formula	symmetry	system	theory	remark	result
amorphous In-Ga oxide (In:Ga = 2:1)	-	O atom (bonded to 2 In and 2 Ga at 1.85 to 2.23 Å), defect-free, quenched sample 8	r2SCAN with semicore states	such values missed their lab check; a learned potential made the glass	¹⁷O quadrupolar coupling constant C_Q 2.85 MHz
BP/MoSSe bilayer with BP on top and MoSSe ordered Se-Mo-S from the bottom, in AbA Ac stacking	-	stacking listed bottom to top, anions in uppercase, layers strained to a common in-plane lattice constant	optB86b-vdW	not checked against measurements; sensitive to the choice of valence shells	E_rel vs. AbA Ba stacking 26.57 meV per unit cell; vertical distance between the nearest atomic planes of adjacent layers 3.637 Å
rutile TiO2	P42/mnm	Ga on Ti's site next to a vacancy of O, charge +2, spin 1/2, about C1 symmetry, nucleus: O with 3 Ti at 1.90 to 2.01 Å, 2.77 Å from the atom with the most spin, mean of 2 alike	DD-PBE0 on HSE06 geometries	-	¹⁷O isotropic hyperfine coupling constant -4.78 MHz; ¹⁷O dipolar hyperfine coupling T (A∥ = a_iso + 2T) -4.72 MHz; ¹⁷O quadrupole coupling constant 1.58 MHz; ∫(ρ↑ − ρ↓) dV over the atom's Voronoi cell 0.027 electrons
a single Os adatom on Al(111)	-	-	r2SCAN+rVV10	it's partly embedded in the top layer	place-exchange energy with a surface atom -2.551 eV
α-Al2O3	R-3c	substitutional Ga on the Al site adjacent to substitutional F on the O site, charge 0, spin 1/2, about C1 symmetry, nucleus: O with 3 Al at 1.82 to 1.94 Å and 1 Ga at 2.21 Å, 2.21 Å from the atom with the most spin	HSE06	this charge is never the stable one	¹⁷O isotropic hyperfine coupling constant -56.8 MHz; ¹⁷O dipolar hyperfine coupling T (A∥ = a_iso + 2T) -8.13 MHz; ¹⁷O quadrupole coupling constant 2.52 MHz; asymmetry parameter of the electric-field-gradient (EFG) tensor 0.63; ∫(ρ↑ − ρ↓) dV over the atom's Voronoi cell 0.054 electrons; integrated s spin density inside the atomic PAW sphere 0.006 electrons
NaCl	Fm-3m	in tension along [110], other stresses relaxed	HSE06 on r2SCAN geometries	the same calculation in r2SCAN missed its lab check; in r2SCAN an instability sets in before the peak	ideal tensile strength (ITS) estimate at the critical strain from r2SCAN 4.93 GPa
Si2CN4	Aea2	Mo interstitial, at Δμ(Mo) = -1.71 eV vs. the element	r2SCAN with HSE06 band edges	a lower state may be missing; the host itself is unstable; the chemical potentials are unsure; an unsure finite-size correction; not checked against measurements	defect formation energy at the valence band maximum (q = +4) 1.16 eV; defect formation energy at the valence band maximum (q = +3) 0.29 eV; defect formation energy at the valence band maximum (q = +2) 1.12 eV; defect formation energy at the valence band maximum (q = -3) 18.51 eV; defect formation energy at the valence band maximum (q = -4) 24.02 eV
rhombohedral Sb2Te3	R-3m	Pt on Sb's site	DD-RSH-CAM	a further charge may be stable; this method missed its lab check	highest thermodynamically stable charge state 0.00 e; lowest value of q among the stable charge states -1 e
the reaction Si3H8* → SiH3SiH2* + SiH3* on Co/Si-terminated CoSi(100) precovered with 3.4 CH2CHCH2 per nm²	-	1.17 nm² cell	optB88-vdW//rev-vdW-DF2	the same calculation in rev-vdW-DF2 missed its lab check on clean surfaces' barriers; the barrier may be far too high, as the path may not begin at the reactant's lowest pose; the layer rearranges into a higher form than its reference, and a lower one may exist; a lower path, on which other bonds change too, may exist	E_a,app (from the gas-phase reactant) 0.93 eV; transition-state energy relative to that on the clean surface, both referenced to the gas phase 3.71 eV
unsupported 6-cation-layer (001) slab cleaved from ferroelectric o-ZrO2 (Pca21)	-	polar axis c, 1×2 cell, with 2 × (OH⁻ added on the positive face and H⁺ added on the negative face), doped with 1 N for O and 1 F for O per 53 Å² cell, dopants in the outermost cation layer at the polarization's negative face	PBEsol on r2SCAN+rVV10 geometries	the same calculation in r2SCAN+rVV10 missed its lab check	seg. energy w.r.t. film centre (negative = favourable) -1.474 eV per N
Si0.5Ge0.5(100) surface with OH bound to the Si atom and H to the Ge atom of each dimer, on alternating sides of the row	-	O atom (in O3Ru; bonded to Ru) of reacted RuO4 (split into O2Ru (on Ge and Si), O (on Si) and O (on Ge and Si)), adsorption density 0.82 nm⁻²	r2SCAN ΔSCF on r2SCAN+rVV10 geometries	not checked against measurements; one random arrangement of the alloy; other products may be lower	initial-state term of ΔE_B(O 1s) relative to O attached to Ru in RuO4 gas -1.65 eV
shorted metal-ferroelectric-metal structure of Pca2_1 Hf0.5Zr0.5O2(001) with W(110) as top and bottom electrodes	-	8 cation planes thick, ordered alloy, bcc W strained to fit the film, abrupt single-domain model, polarization counted from cubic fluorite, with 1/2 O added and 1/2 H added for each outermost cation at its top interface, polarized toward the top interface	PBEsol on r2SCAN+rVV10 geometries	not checked against measurements	Φ_n(top interface) − Φ_n(stoichiometric top interface) -0.30 eV